Simulation summary

crystal & space group & system & functional & remark & result \\
\hline
indium nitride InN & - & Ca(In) defect & DD-RSH-CAM & a further charge may be stable; this method missed its lab check & highest stable charge 0.00 e; lowest stable charge -1 e \\
tetragonal O₃PbTi & - & Ir(Ti) defect & r2SCAN with HSE06 band edges & - & highest stable charge 2 e \\
β-Ga₂O₃ & - & Be(Ga) defect, at the 4i position with 4 O nearest neighbours at 1.85 Å on average & HSE06 & a charge may not be stable; a further charge may be stable; not checked against measurements & highest stable charge 2 e \\
ordered Mg₀.₅Zn₀.₅O & Pmc2₁ & Nᵢ defect, ordered alloy & r2SCAN with HSE06 band edges & a lower state may be missing; a further charge may be stable & highest stable charge 3 e; lowest stable charge -1 e \\
ordered Mg₀.₇₅Cd₀.₂₅Te & P4̄3m & B(Cd) defect, ordered alloy & HSE06 & a further charge may be stable; this method missed its lab check & highest stable charge 1 e; lowest stable charge -1 e \\
cadmium telluride CdTe & - & Hf(Cd) defect & r2SCAN+rVV10 with HSE06 band edges & a further charge may be stable & highest stable charge 2 e; lowest stable charge 0.00 e \\
ordered In₀.₂₅Al₀.₇₅P & P4̄3m & Cu(In) defect, ordered alloy & HSE06 & a charge may not be stable; this method missed its lab check & highest stable charge 1 e \\
zinc-blende AlP & - & Cu(Al) defect & HSE06 & a charge may not be stable; this method missed its lab check & highest stable charge 1 e \\
ferroelectric LiTaO3 & R3c & Ba on Ta's site & r2SCAN with HSE06 band edges & a further charge may be stable & highest stable charge 3 e; lowest stable charge -3 e \\
cubic BAs & F-43m & Nb on B's site & r2SCAN with HSE06 band edges & a charge may not be stable & highest stable charge 2 e; lowest stable charge -2 e \\
bixbyite In₂O₃ & Ia3̄ & As(O) defect & HSE06 & the carriers may be the host's own; a charge may not be stable; a further charge may be stable; not checked against measurements & highest stable charge 7 e \\
GaAlSb2 & P-4m2 & interstitial Mg, an ordered alloy & r2SCAN+rVV10 with HSE06 band edges & a further charge may be stable; a lower state may be missing & highest stable charge 2 e \\
bixbyite O₃Sc₂ & - & Se(O) defect & r2SCAN with HSE06 band edges & a further charge may be stable & highest stable charge 6 e \\
ordered In₀.₂₅Al₀.₇₅As & P4̄3m & Bi(In) defect, ordered alloy & HSE06 & - & highest stable charge 2 e; lowest stable charge 0.00 e \\
ordered Mg₀.₅Zn₀.₅Se & P4̄m2 & Pt(Mg) defect, ordered alloy & HSE06 & - & highest stable charge 1 e \\
Al₂MgO₄ spinel & - & Feᵢ defect & r2SCAN with HSE06 band edges & a lower state may be missing; a charge may not be stable; the carriers may be the host's own & highest stable charge 4 e \\
As2Se3 & C2/m & interstitial Au & r2SCAN+rVV10 with HSE06 band edges & a lower state may be missing; this method missed its lab check & highest stable charge 1 e; lowest stable charge -1 e \\
hafnon (HfO₄Si) & - & Au(Si) defect & HSE06 & - & highest stable charge 1 e; lowest stable charge -3 e \\
ordered In₀.₅Al₀.₅P & P4̄m2 & Na(In) defect & HSE06 & a further charge may be stable & highest stable charge 1 e; lowest stable charge -2 e \\
rhombohedral Sb2Te3 & R-3m & interstitial As & HSE06 & a lower state may be missing; a charge may not be stable; a further charge may be stable; this method missed its lab check & highest stable charge 3 e \\
rhombohedral Bi₂Se₃ & R3̄m & F(Se) defect, 6c site, 3-fold coordinated by bismuth, average site–Bi distance 2.85 Å & HSE06 & a further charge may be stable; this method missed its lab check & highest stable charge 1 e; lowest stable charge 0.00 e \\
rhombohedral LiNbO₃ & R3c & Arᵢ defect & HSE06 & the carriers may be the host's own; a lower state may be missing; the guest may have taken a host atom's site; a further charge may be stable; this method missed its lab check & highest stable charge 4 e; lowest stable charge 0.00 e \\
BiSbTe3 & P2/m & interstitial Ru, an ordered alloy & r2SCAN+rVV10 with HSE06 band edges & a lower state may be missing; this method missed its lab check & highest stable charge 2 e \\
ordered Ga₀.₈₇₅Al₀.₁₂₅As & F4̄3m & Li(Ga) defect, ordered alloy, 24g, As×4 at 2.46 Å on average & DD-RSH-CAM & a further charge may be stable & highest stable charge 0.00 e; lowest stable charge -2 e \\